Simulation summary

Q: What does DFT-PBEsol give for interstitial-site C at the 64° asymmetric boundary joining (8 9̄ 1 12) and (3 2 5̄ 1̄8) grain surfaces in Ru (hcp) (site 78 of 106, sorted from most to least stable with an ML potential, 0.8 solute atoms nm⁻²) (remark: not checked against measurements; it moved off that site as it relaxed)?
A: The solute energy relative to that at its most favourable site in bulk Ru (negative values indicate a segregation tendency) is -0.64 eV.